Computed values

[r²SCAN molecular dynamics] initially clean Al(111) surface with F at a coverage of 29.0 × 10¹⁴ cm⁻², recoil ejection of F from the surface, kick along the outward normal to the F atom, which has 2 F-Al bonds to the surface and is outermost, 0.83 nm² cell at 0 K, one trajectory after a recoil of 10.41 eV (remark: the fragment may still share charge with the slab where its flight was stopped): m(F) within the atomic spheres at t = 5.35 fs = 0.00 μB, m(F) within the atomic spheres at t = 11.3 fs = 0.00 μB, m(F) within the atomic spheres at t = 16.98 fs = 0.00 μB, m(F) within the atomic spheres at t = 24.87 fs = 0.00 μB, m(F) within the atomic spheres at t = 34.03 fs = 0.23 μB, m(F) within the atomic spheres at t = 42.61 fs = 0.20 μB
[r²SCAN molecular dynamics] monolayer of MoS2, then modified (S replaced by F: 1.4 per nm²), recoil ejection of F from the surface, kick along the outward normal to the F atom, which has 3 F-Mo bonds to the surface and lies 0.27 Å below the highest atom, 1.40 nm² cell at 0 K, one trajectory after a recoil of 5.063 eV (remark: the fragment may still share charge with the slab where its flight was stopped): m(F) within the atomic spheres at t = 7.73 fs = 0.00 μB, m(F) within the atomic spheres at t = 16.59 fs = 0.09 μB, m(F) within the atomic spheres at t = 25.3 fs = 0.20 μB, m(F) within the atomic spheres at t = 37.49 fs = 0.33 μB, m(F) within the atomic spheres at t = 51.49 fs = 0.40 μB, m(F) within the atomic spheres at t = 64.27 fs = 0.44 μB